First-principles data

r²SCAN on r²SCAN+rVV10 geometries gives a surface Ni atom (bonded to H and 4 Si, and to Si of the adsorbate; 0.1 Å above the adsorbate-free surface's top heavy atom) beside intact adsorbed SiH2(NHtBu)2 on bare NiSi (010) substrate (Pnma axes, b < a, c) (at a coverage of 0.44/nm²) (remark: the thin slab distorts; the surface is metastable, as it has a lower form) a Ni Bader charge (ground state) of -0.45 e and a Bader charge on Ni in the core-hole state, including the charge of the hole of -0.06 e.
DFT-r2SCAN predicts that interstitially incorporated Ni in amorphous Zn₂SiO₄ (charge state 0, ground-state site in each structural model, averaged over models) (remark: a learned potential made the glass; charge or spin leaves the guest in some cells) has a Bader effective charge of Ni, positive for electron loss of 0.58 e and a net spin magnetization of 1 μB.
r²SCAN on r²SCAN+rVV10 geometries gives a surface Ni atom (bonded to 9 Ni, and to Mo of the adsorbate; level with the adsorbate-free surface's top heavy atom) beside the adsorbed product of the step MoO2Cl2 → MoO2Cl* + Cl* on bare Ni(111) (coverage 1.20 per nm²) (remark: the product may have lower forms) a Ni Bader charge (ground state) of -0.25 e, a Bader charge on Ni in the core-hole state, including the charge of the hole of -0.05 e, a site-resolved Ni spin moment in the electronic ground state of 0.40 μB and a Ni local magnetic moment (spin part, with core hole) of -0.02 μB.
DFT-r2SCAN predicts that Ni on Ti's site at the coherent twin boundary through the cations on (111) in TiN in Fm-3m has a Bader charge on Ni in the bulk-like region far from the fault of 1.08 e and a ΔV_rel at a site remote from the fault plane of -0.7 Å3.
DFT-r2SCAN predicts that an interstitial Ni in porous organosilicate glass (SiCOH) (methyl:Si ratio 2:3) (charge state +2, ground-state site in each structural model, averaged over models) (remark: the glass is a bond-switching model) has a Bader effective charge of Ni, positive for electron loss of 1.33 e and a net spin magnetization of 2 μB.
r²SCAN on r²SCAN+rVV10 geometries gives a Ni atom (in C10H10Ni; bonded to 8 C) of reacted NiCp2 (turned into C11H13Ni (with CH3 from the slab, on Si)) on α-cristobalite SiO₂(101) surface with 2.4 OSi(CH3)3 and 2.4 OH groups per nm² (at a coverage of 0.61/nm²) (remark: one of several forms of this termination; other products may be lower) a Ni Bader charge (ground state) of 0.58 e, a Bader charge on Ni in the core-hole state, including the charge of the hole of 0.65 e and a gain in QTAIM electron population of the adsorbate due to the core hole (exaggerates the charge transfer) of 0.21.
DFT-r2SCAN predicts that vacancy-assisted Ni migration in OsAl in Pm3̄m, no. 221 (Al-site substitutional–vacancy pair, vacancy also on the Al site) has a Bader atomic charge of nickel in the transition-state configuration of 0.14 e, a Ni magnetic moment at the saddle point of 0 μB, a V_rel (saddle point) of -1.5 Å3, a d_min(Ni-Os) at the TS of 2.52 Å and a d_min(Ni-Al) at the TS of 2.98 Å.
DFT-r2SCAN gives an extra Ni atom in amorphous HfSiO4 (charge +1, mean over cells) (remark: a learned potential made the glass) a Bader charge of nickel (Ni) at the beginning of the diffusion hop of 0.76 e, a total spin magnetic moment at the initial NEB endpoint of 1 μB, a NN distance of Ni (initial state, IS, of the migration path) of 1.94 Å and an E_strain(IS) of the amorphous host, migration of 0.78 eV.
DFT-r2SCAN gives Ni at the Si position in Pd₂Si in P6̄2m, no. 189 (energetically preferred site among the inequivalent ones) a QTAIM atomic charge q(Ni) of 0.11 e, a local magnetic moment on Ni of 0.8 μB, a relaxation volume of 3.4 Å3, a d_min(Ni-Si) of 2.32 Å and a d_min(Ni-Pd) of 2.49 Å.
DFT-r2SCAN predicts that an extra Ni atom in amorphous SrTiO3 (charge +3, mean over cells' lowest sites) (remark: a learned potential made the glass) has a Bader effective charge of Ni, positive for electron loss of 1.38 e and a net spin magnetization of 2 μB.
DFT-r2SCAN gives Ni at the Si position in IrSi in Pnma, no. 62 a QTAIM atomic charge q(Ni) of 0.28 e, a local magnetic moment on Ni of 1.01 μB, a relaxation volume of -0.1 Å3, a d_min(Ni-Ir) of 2.53 Å and a d_min(Ni-Si) of 2.56 Å.